Computed values

Q: What does r²SCAN give for Zr3Rh2PdAl3 (space group #189)?
A: The density of states within about 0.2 eV of the Fermi level is 0.443 states/eV per atom.

Q: What does GGA-PBEsol give for LaAuAg (space group #107) (on the lattice of HfAuAg)?
A: The density of states within about 0.2 eV of the Fermi level is 0.422 states/eV per atom and the mean Fermi velocity is 6.736 10⁵ m/s.

Task: estimate the vdW-DF-cx result for CaZn (space group #221).
Answer: density of states within about 0.2 eV of the Fermi level 0.610 states/eV per atom, mean Fermi velocity 6.555 10⁵ m/s, shear modulus (Hill average) 20.59 GPa, Young's modulus (Hill average) 54.35 GPa, elastic constant C11 61.89 GPa and elastic constant C12 44.54 GPa

Q: What does rev-vdW-DF2 give for Pt5PbP (space group #123) (+1.2% biaxial strain in the (110) plane)?
A: The density of states within about 0.2 eV of the Fermi level is 0.352 states/eV per atom.

Task: estimate the AM05+SOC result for NbRuCoTi (space group #216) (remark: not the ground state).
Answer: density of states within about 0.2 eV of the Fermi level 0.816 states/eV per atom, largest spin moment on one atom 1.214 μB and largest orbital moment on one atom, in size 0.058 μB

Q: What does r2SCAN+SOC give for rock-salt yttrium monotelluride (space group #225)?
A: The density of states within about 0.2 eV of the Fermi level is 0.559 states/eV per atom and the mean Fermi velocity is 8.161 10⁵ m/s.

Q: What does r2SCAN+D3(BJ) give for 1T-niobium ditelluride (-0.8% uniaxial strain along [11-20])?
A: The density of states within about 0.2 eV of the Fermi level is 0.614 states/eV per atom, the mean Fermi velocity is 4.667 10⁵ m/s, the energy relative to the unstrained cell is 0.509 meV/atom and the uniaxial stress, positive in tension is -0.757 GPa.

Q: What does DFT-LDA give for BiMnF6 (space group #148) (on the lattice of BiRuF6)?
A: The density of states within about 0.2 eV of the Fermi level is 0.431 states/eV per atom, the spin polarisation near the Fermi level is 100 % and the largest spin moment on one atom is 3.599 μB.

Q: What does optB88-vdW give for TiNbAlC (space group #164)?
A: The density of states within about 0.2 eV of the Fermi level is 0.315 states/eV per atom.

Q: What does TM give for Zr3Se5Te (space group #146) (-3% biaxial strain in the (0001) plane)?
A: The density of states within about 0.2 eV of the Fermi level is 0.110 states/eV per atom.

Task: estimate the DFT-LDA result for VCoGe2 (space group #129) (+1% biaxial strain in the (001) plane).
Answer: density of states within about 0.2 eV of the Fermi level 0.754 states/eV per atom, energy relative to the unstrained cell 2.726 meV/atom and mean in-plane stress, positive in tension 3.313 GPa

Task: estimate the HSE result for NbMoMgC (space group P-3m1).
Answer: density of states within about 0.2 eV of the Fermi level 0.486 states/eV per atom

Q: What does r²SCAN give for Ca2Ni3Ga (space group #166)?
A: The density of states within about 0.2 eV of the Fermi level is 0.512 states/eV per atom, the shear modulus (Hill average) is 37.92 GPa, the Young's modulus (Hill average) is 99.97 GPa, the elastic constant C11 is 160.3 GPa, the elastic constant C12 is 50.59 GPa and the elastic constant C13 is 61.05 GPa.

Task: estimate the HSE result for NiAg4 (space group #71) (on the lattice of AuAg4).
Answer: density of states within about 0.2 eV of the Fermi level 0.331 states/eV per atom

Q: What does GGA-PBEsol give for BaAg2Ge3 (space group P6/mmm) (on the lattice of BaAg2Sn3)?
A: The density of states within about 0.2 eV of the Fermi level is 0.453 states/eV per atom.

Task: estimate the r²SCAN result for Sc2Pd3Ag (space group #99) (+2% biaxial strain in the (001) plane).
Answer: density of states within about 0.2 eV of the Fermi level 0.559 states/eV per atom, energy relative to the unstrained cell 6.188 meV/atom and mean in-plane stress, positive in tension 2.950 GPa